Simulation summary

Calculations on the ligand transfer F* + Sn(CH3)4 → CH3* + SnF(CH3)3, which hands CH3 to a top Hf atom (originally bonded to 6 F) on HfF₄(100) surface (lateral cell area of 1.52 nm²) with ωB97M-V//r²SCAN+rVV10 (remark: not checked against measurements) yield an adsorption energy before reaction (negative if bound) of -0.55 eV, a reaction energy (from the separated reactants to the separated products) of 1.17 eV, a reaction energy (from the separated reactants to the adsorbed products, before desorption) of -0.66 eV and a desorption energy of the gaseous product of 1.83 eV. With r²SCAN + T-matrix and Boltzmann transport, we obtain for Y replacing Si in zinc-blende silicon carbide (q = +1, S = 2/2, without phonon–carrier scattering, n_def = 1×10²⁰ cm⁻³) (remark: this method missed its lab check on dopants that give free carriers; leaves out scattering by the defect's spin or reorientation; may not be converged in the phonon mesh) a lattice thermal conductivity at 300 K (with only the defect's mass change) of 240 W/(m K). Calculations on an ordered monolayer of the amine C6H7N (R-NH2 → RNH2*, R = phenyl) on bare tetragonal W2N(001), of the β-Mo2N type (3.64 molecules per nm², 2 per cell) with rev-vdW-DF2 (remark: this kind of calculation missed its lab check; a ring has leant over, and binds through its carbons) yield a monolayer thickness (from the uncoated surface's top atom to the molecules', not counting H) of 3.7 Å. With DD-r²SCAN, we obtain for S replacing O in HfZrO₄ (HZO) (Pc) (on the O sublattice with 2 Hf and 2 Zr neighbours, average bond length 2.19 Å, total magnetization 0 μB for q = +6 and 1 μB for q = +5) (remark: it has rearranged away from the named sites; one charge is never the lowest (negative U); an unsure charge correction; a lower structure may be missing) a transition level above valence band (+6/+5) of 3.36 eV and a transition level below conduction band (+6/+5) of 2.97 eV. Calculations on F replacing O next to N replacing O in o-hafnium oxide (Pca2₁) (charge -1, spin 1/2, on the O site with 3 Hf at a mean 2.10 Å and the O site with 4 Hf at a mean 2.18 Å, about C1 symmetry, nucleus: Hf with 7 O at 2.04 to 2.24 Å, 3.37 Å from the atom with the most spin) with r²SCAN on HSE06 geometries (remark: this charge is never the stable one; the electron may be partly the host's own) yield a net spin on the atom (in its Voronoi cell) of 0.022 electrons. Calculations on the dissociation of W(CH₃)₆* into W(CH₂)(CH₃)₅* and H* on the Si-terminated (112) surface of tetragonal WSi₂ precovered with 7.2 H atoms/nm² (simulation cell of 1.24 nm² in the surface plane) with rev-vdW-DF2 (remark: this method missed its lab check on clean surfaces' barriers; any barrier to entering the layer is left out; only an estimate, as no saddle converged) yield an energy of the transition state relative to the gas-phase reactant of 0.06 eV. With r2SCAN, we obtain for an O atom (bonded to 1 In, 1 Ga and 1 Zn; 3.05 Å from the defect) at an O vacancy (charge +2; the missing O was bonded to 1 In and 2 Ga; nearest metals Ga at 2.0 Å, In at 2.4 Å, Ga at 3.0 Å, Ga at 3.1 Å and Ga at 3.2 Å) in non-crystalline In–Ga–Zn oxide with [In]:[Ga]:[Zn] = 1:2:1 (remark: such values missed their lab check; a learned potential made the glass) a quadrupole coupling C_Q of ¹⁷O of 5.36 MHz and a field-gradient asymmetry η of 0.21. With rev-vdW-DF2, we obtain for Pd adatom on freestanding monolayer 1T-SnSe₂ (remark: the adatom has sunk in, nearly as a split interstitial; not checked against measurements) a formation energy when neutral (from fcc Pd) of 0.27 eV. With HSE06-D3(BJ)//r²SCAN+rVV10, we obtain for the etch step Cl(g) → Cl (on its neighbour Ge), with the surface's Ge-Ge parted (the first reaction of Cl• near the Ge-Ge back bond of (*Ge)GeCl3; once the site has reacted with 2 HCl) on H-terminated Ge(111) with one H per top-layer Ge atom (lateral cell area of 1.25 nm²) (remark: not checked against measurements; its electronic state is in doubt; without the halogen atom's spin-orbit coupling) a reaction energy (from the separated reactants to the product) of -1.73 eV. With ωB97M-V/SMD//B3LYP-D4, we obtain for the aqueous cleavage of the Si-O bond of Si-OH at a corner of the cage Si4O6, whose other corners bear H (a cluster model of SiO2) by F⁻ (3 additional explicit H₂O, etchant at 1 mol L⁻¹, associative reaction path) (remark: this method missed its lab check) an electronic energy of the intermediate relative to the separated reactants (adduct) of -81.8 kJ/mol, an electronic energy of the second transition state relative to the separated reactants (Si-O breaks and H transfer) of 45.0 kJ/mol and an electronic energy of the product complex relative to the separated reactants of 45.5 kJ/mol. Calculations on a C atom (in a molecule with no bond to the surface; bonded to H, 2 C and Ir; C-C 1.43 Å, C-Ir 2.27 Å; one of 4 alike) of intact adsorbed (1,5-cyclooctadiene)(ethylcyclopentadienyl)iridium on hydroxylated α-cristobalite SiO₂(101) (single silanols, 4.9 OH/nm²) (adsorbed at an areal density of 0.61/nm²) with HSE06 ΔSCF on r²SCAN+rVV10 geometries (remark: its lab check passed, but had no case like this) yield a core-level C 1s binding energy (from the vacuum level of the adsorbate-free surface, calibrated to one measured line) of 290.21 eV. Calculations on an In atom (with a share of the trapped electrons; neighbours O at 2.13, 2.19, 2.23 and 2.29 Å; nearest metal In at 3.00 Å; 3.57 Å from the defect) at interstitial H (charge -1; as a hydroxyl; nearest metals Zn at 2.3 Å, Zn at 2.4 Å, Ga at 2.7 Å, Zn at 2.9 Å and Ga at 3.0 Å) in non-crystalline In–Ga–Zn oxide with [In]:[Ga]:[Zn] = 2:1:3 with LAK ΔSCF on r²SCAN geometries (remark: not checked against measurements; a learned potential made the glass; it may ionize in a larger cell; metals trap two of the electrons, and in HSE06 such forms are almost never as stable as charge +1; without the cell's charged background, about 0.2 eV higher per unit of positive charge) yield a core-level In 3d binding-energy shift (relative to its element's mean in the defect-free film) of -0.63 eV. Calculations on the reaction Ga-O + HBr → Ga-Br + H-O of one molecule with one Ga-O bond in amorphous InGaZnO₄ network (at one 1.87 Å bond chosen for a low-energy saddle point, where the Ga under attack has 5 O neighbours and the leaving O has 2 Ga and 1 Zn, its other bonds lying at 115° and 123° to this one) with r²SCAN+rVV10 (remark: a learned potential made the glass; other bonds change too; the molecule falls apart with no barrier; the attacked bond doesn't fully break; includes a lasting rearrangement of the glass) yield a zero-point correction to the reaction energy (from the free gas and the empty glass) of 0.13 eV. With r²SCAN molecular dynamics, we obtain for one impact of a neutral 25 eV Ne atom on MoS₂ monolayer (incidence ⊥ surface, two top-layer S atoms 1.44 and 1.89 Å off the incident axis, slab T = 0 K, depth from the top host atom (+ below, − above)) (remark: one trajectory, not a mean) a kinetic energy of the slab (at 24.5 fs) of 3.51 eV, a kinetic energy of the slab (at 31.2 fs) of 3.54 eV, a kinetic energy of the slab (at 49.7 fs) of 7.97 eV, a kinetic energy of the slab (at 95 fs) of 6.04 eV, a kinetic energy of the slab (at 144.7 fs) of 11.89 eV and a kinetic energy of the slab (at 169.7 fs) of 10.29 eV. With B3LYP-D4/C-PCM, we obtain for the second transition state for NH₃-assisted hydrolysis of the Ge–Si bond in the SiGe cluster model Ge(SiH₃)₃-SiH₃ in aqueous solution (3 further explicit waters, etchant at 1 mol/L, direct path with no adduct; at this point: H transfer) a Ge-Si distance (bond to the leaving group) of 4.114 Å and a magnitude of the imaginary frequency of 1158 cm-1. Calculations on C on N's site next to a vacancy of N in beta-Si3N4 (P63/m) (on the N site with 3 Si neighbours at a mean 1.73 Å and the N site with 3 Si neighbours at a mean 1.74 Å, net spin 0 μB at charge 0 and 1 μB at charge -1) with HSE06 (remark: one vibration describes it poorly; from an extrapolated curve; such barriers missed their lab check, and real ones can be far lower) yield a classical capture barrier from the configuration-coordinate curves (electron capture at charge 0) of 0.09 eV. With r²SCAN molecular dynamics, we obtain for the recoil ejection of F from the surface of initially bare Si(100), with buckled dimers (p(2×2)), then modified (added HF: 6.8 per nm²) (kick along the outward normal to the F atom, which has 1 F-Si bond to the surface and is outermost, 1.18 nm² cell at 0 K, one trajectory after a recoil of 7.334 eV, the departing fragment being the kicked atoms with any ligands that hung on them, less any that have broken away) a greatest force pulling the departing fragment back of 4.47 eV/Å and a rise of the departing fragment at the greatest force of 0.53 Å. Calculations on an O atom (bonded to 3 In and 1 Zn; 3.39 Å from the defect) at an O vacancy holding two H (charge 0; as two H on metals; the missing O was bonded to 1 In, 2 Ga and 1 Zn; nearest metals Ga at 1.7 Å, Zn at 1.8 Å, In at 2.2 Å, Ga at 3.1 Å and In at 3.7 Å) in amorphous In-Ga-Zn oxide (In:Ga:Zn = 2:1:1) with r2SCAN (remark: not checked against measurements; a learned potential made the glass; with the core hole its sign may differ) yield an initial-state O 1s binding-energy shift (relative to its element's mean in the defect-free film) of -0.34 eV and an initial-state O 1s binding-energy shift (relative to the same atom without the defect) of -0.14 eV. With harmonic transition-state theory on RPBE//rev-vdW-DF2, we obtain for SiH₂I₂(ads) → SiH₂I(ads) + I(ads) over Cl-precovered (7.2 per nm²) Ru/Si-terminated RuSi(110) of the CsCl type (simulation cell of 0.97 nm² in the surface plane) (remark: the layer rearranges into a higher form than its reference, and a lower one may exist; an adsorbed state may be short-lived; the surface itself rearranges; only an estimate, as no saddle converged; the reactant is unbound in this method, so this means little) a log10 of the forward rate constant in s⁻¹ (200 °C) of 3.0, a log10 of the forward rate constant in s⁻¹ (300 °C) of 4.6 and a log10 of the forward rate constant in s⁻¹ (400 °C) of 5.7. With ωB97M-V with measured sublimation enthalpies and rev-vdW-DF2's formation energy of the solid, we obtain for the Ti(C₆H₆)₂/SiH₂I₂ process 5 Ti(C₆H₆)₂ (gas) + 9 SiH₂I₂ (gas) -> Ti₅Si₃ (solid) + 10 C₆H₆ (gas) + 6 SiHI₃ (gas) + 6 H₂ (gas) (remark: this method missed its lab check) a reaction enthalpy at 298 K of -10.71 eV. Calculations on the reaction AlH3(N(CH3)3)* → AlH2(N(CH3)3)* + H* on Al-terminated γ-TiAl(110) precovered with 7.3 Br per nm² (simulation cell of 1.37 nm² in the surface plane) with RPBE//rev-vdW-DF2 (remark: the surface itself rearranges; the layer rearranges into a lower form than its reference; an adsorbed state may be short-lived; it may split as it lands; the layer has a lower arrangement that the search missed; counts from the reactant's rearranged layer; the top may be too high, as its layer is in a higher form than the reactant's; may include a further rebuilding of the surface) yield an activation barrier from the adsorbed reactant of 0.31 eV. With HSE06, we obtain for N replacing O next to Y replacing Ge in alpha-quartz germanium dioxide (P3₁21) (charge +1, spin 1/2, about C1 symmetry, nucleus: O with 1 Ge at 1.70 Å and 1 Y at 2.05 Å, 3.3 Å from the atom with the most spin) (remark: a lower, rearranged state exists) a principal ¹⁷O hyperfine value (smallest in size) of 0.68 MHz, a principal ¹⁷O hyperfine value (middle in size) of 0.84 MHz, a principal ¹⁷O hyperfine value (largest in size) of -4.05 MHz and a core-polarization part of the isotropic ¹⁷O hyperfine coupling of 1.25 MHz. Calculations on a metal with a share of the trapped electrons at an O vacancy holding one H (charge -1; with two electrons trapped on metals) in amorphous In-Ga-O with In:Ga = 3:1 with LAK on r²SCAN geometries (remark: such values missed their lab check, which had only other elements; a learned potential made the glass; most sites may ionize in a larger cell; some sites aren't minima in HSE06; some sites include a lasting rearrangement of the glass; most sites are probably less stable than at charge +1) yield a size of the quadrupole coupling C_Q of ¹¹⁵In (mean over 25 sites where that is In) of 258 MHz, a size of the quadrupole coupling C_Q of ¹¹⁵In (lowest of 25 sites where that is In) of 77 MHz, a size of the quadrupole coupling C_Q of ¹¹⁵In (highest of 25 sites where that is In) of 495 MHz, a scatter (1σ) of the size of the quadrupole coupling C_Q of ¹¹⁵In (over 25 sites where that is In) of 102 MHz, a size of the quadrupole coupling C_Q of ¹¹⁵In (mean over the 3 sites where it's bonded to 3 O) of 345 MHz and a size of the quadrupole coupling C_Q of ¹¹⁵In (mean over the 14 sites where it's bonded to 4 O) of 263 MHz. With RPBE//rev-vdW-DF2, we obtain for RhCl3 adsorbed on Rh(111) precovered with 7.0 CH3 per nm² (1.01 nm² cell) (remark: the same calculation in rev-vdW-DF2 missed its lab check on clean surfaces) an adsorption energy (negative if bound) of -1.34 eV.